First-principles data

[DFT (r2SCAN)] Sm3Cu4Ge4 (Immm): absorption of a small sphere in water (400 to 700 nm) = 12 μm²/μm³, absorption of a small sphere in water (700 to 1350 nm) = 4.9 μm²/μm³